C5H4CaN2O5 in P21/c by r2SCAN+rVV10 => linear pressure coefficient of Eg -118 meV/GPa, calculated dE_g/d ln V 4.88 eV, calculated direct-gap volume deformation potential aV 4.96 eV, bulk modulus B 41.4 GPa
Mn3 O10 Zn1 in P-1 by r2SCAN+U+rVV10 => linear pressure coefficient of Eg -170 meV/GPa, calculated dE_g/d ln V 4.05 eV, calculated direct-gap volume deformation potential aV 3.79 eV, d(log moment)/d(log volume) 0.11, bulk modulus B 23.7 GPa
NiCo3O8 in R-3m by r2SCAN+U+rVV10 => linear pressure coefficient of Eg -38.0 meV/GPa, calculated dE_g/d ln V 1.83 eV, calculated direct-gap volume deformation potential aV 3.44 eV, d(log moment)/d(log volume) 0.26, bulk modulus B 48.1 GPa
Ga2 S1 Se2 in Cc by r²SCAN => linear pressure coefficient of Eg 53.1 meV/GPa, calculated dE_g/d ln V -1.86 eV, calculated direct-gap volume deformation potential aV -1.86 eV, bulk modulus B 35.0 GPa
Ag6 O8 Te1 in R-3 by r²SCAN => linear pressure coefficient of Eg -58.4 meV/GPa, calculated dE_g/d ln V 2.60 eV, calculated direct-gap volume deformation potential aV 2.66 eV, d(log moment)/d(log volume) 1.42, bulk modulus B 44.5 GPa
yttrium fluoride (YF3) in P6_3cm by r²SCAN => linear pressure coefficient of Eg 41.8 meV/GPa, calculated dE_g/d ln V -5.65 eV, calculated direct-gap volume deformation potential aV -6.21 eV, bulk modulus B 135 GPa
Y2Cu2O2TeSe in P4mm by r²SCAN => linear pressure coefficient of Eg 48.7 meV/GPa, calculated dE_g/d ln V -4.13 eV, calculated direct-gap volume deformation potential aV -4.13 eV, bulk modulus B 84.7 GPa
Na6 S4 Zn1 in P6_3mc by r²SCAN => linear pressure coefficient of Eg 59.1 meV/GPa, calculated dE_g/d ln V -2.02 eV, calculated direct-gap volume deformation potential aV -2.02 eV, bulk modulus B 34.1 GPa